Computed values

| Crystal | Symmetry | Functional | Magnetization M [μB per atom] |
|---|---|---|---|
| orthorhombic Zr3N4 | #63 | r²SCAN | 0.00 |
| hexagonal Zn15Ir | #187 | r²SCAN | 0.00 |
| V2SiO4 | Fd-3m | r²SCAN | 0.00 |
| orthorhombic Rh3Ca2P3 | #71 | r²SCAN | 0.00 |